First-principles data

| Formula | System | Theory | Remark | Binding energy of the Pt 4f7/2 photoemission line (zero at the Fermi level, calibrated using one measured line) [eV] | Pt 4f7/2 relative binding energy (substrate line set to zero) [eV] |
|---|---|---|---|---|---|
| clean Pt(111) | surface Pt atom (bonded to 9 Pt, and to W of the adsorbate; 0.1 Å above the adsorbate-free surface's top heavy atom; Pt-Pt 2.71 to 2.93 Å, Pt-adsorbate W 2.65 Å; one of 2 alike) beside the adsorbed product of the step W(CO)5* → W(CO)4* + CO* (earlier: W(CO)6 dissociates at its bond to CO), θ = 0.94 nm⁻² | RPBE ΔSCF on r²SCAN+rVV10 geometries | its lab check passed, but had no case like this; the program warned about the relaxation's electronic state; the product may have lower forms | 71.28 | 0.22 |